Ba₂Fe₃O₆Te (Fmm2) | r2SCAN | maximum on-site magnetic moment: 3.50 μ_B | μ_0M: 0.00 T | energy of the lowest non-ferromagnetic order relative to the ferromagnetic state: -473 meV per magnetic atom
Rh8B (Cmcm) | r2SCAN | calculated E_g: 0.0 eV